Simulation summary

## GeSi7 in No. 115, neutral Ge self-interstitial (Ge_i), Ge-rich limit, 64-atom supercell
MACE-MPA-0 (machine-learned potential) results
defect formation enthalpy ΔH_f: 3.03 eV

## BaCa6Mg2 in P4/mmm, neutral Xe interstitial, 36-atom cell
r2SCAN+SOC results
DOS within ~0.4 eV of E_F: 1.068 states/eV per atom